Calculated properties

Calculations on PbPd$_{8}$ (I4/mmm) with r²SCAN yield a G-modulus of 37 GPa and a Young's modulus of 104 GPa. Calculations on MnSr$_{2}$Cl$_{6}$ (P2$_{1}$/c) with r2SCAN+U+rVV10 yield a G-modulus of 15 GPa and a Young's modulus of 39 GPa. With r²SCAN, we obtain for CdNa$_{2}$SiO$_{4}$ (I$\bar{4}$2m) a G-modulus of 31 GPa and a Young's modulus of 82 GPa. Calculations on VTa$_{2}$B$_{4}$ (Immm) with PBEsol yield a G-modulus of 220 GPa and a Young's modulus of 530 GPa. With r²SCAN, we obtain for CuPdHf (I4mm) a G-modulus of 63 GPa and a Young's modulus of 168 GPa. With r²SCAN, we obtain for ZrCaP$_{2}$ (R$\bar{3}$m) a G-modulus of 59 GPa and a Young's modulus of 145 GPa. With r²SCAN, we obtain for Mg3Pt2Ga (Fd-3m) a G-modulus of 49 GPa and a Young's modulus of 128 GPa. Calculations on Bi3In4S10 (P-1) with r2SCAN+rVV10 yield a G-modulus of 26 GPa and a Young's modulus of 68 GPa. Calculations on Al$_{3}$BC$_{3}$ (P6$_{3}$/mmc) with r²SCAN yield a G-modulus of 62 GPa and a Young's modulus of 166 GPa. When Al3BC3 (phase not stated) is measured, the shear modulus is 64 GPa (ceramic) and the Young's modulus is 163 GPa (ceramic). With r2SCAN+rVV10, we obtain for La2Te (R-3m) a G-modulus of 13 GPa and a Young's modulus of 35 GPa. With r²SCAN, we obtain for Sn$_{2}$RuLu$_{2}$ (Pbam) a G-modulus of 50 GPa and a Young's modulus of 128 GPa. With r2SCAN+U, we obtain for Ba2GeO4 (I4/mmm) a G-modulus of 52 GPa and a Young's modulus of 134 GPa.